crystal & system & functional & remark & O 1s XPS binding energy shift (initial-state approximation) referenced to the mean of all O sites in the defect-free film [eV] & change in the atom's initial-state O 1s binding energy on introducing the defect [eV] \\
\hline
InGaZnO4 in the amorphous state & O atom (bonded to 2 Ga and 2 Zn; 3.74 Å from the defect) at an O vacancy holding one H (charge +1; as H on metal; the missing O was bonded to 1 In, 1 Ga and 1 Zn; nearest metals Ga at 2.0 Å, In at 2.3 Å, Zn at 2.5 Å, Ga at 2.8 Å and Ga at 3.2 Å) & DFT (r2SCAN) & not checked against measurements; a learned potential made the glass; without the cell's charged background, about 0.2 eV higher per unit of positive charge; with the core hole its sign may differ & -0.08 & 0.07 \\